With DFT-HSE06, we obtain for a (100) film of PdPb2 (about 14 Å thick, with In for the outermost Pb) a computed energy gap of 0.00 eV.
With DFT-HSE06, we obtain for Ac4O4Br3Cl (I4mm) (remark: doubtful: it includes the strain energy of another functional's geometry) an energy relative to the composition-weighted average of AcOBr and AcOCl in their P4/nmm forms of 4.083 meV/atom.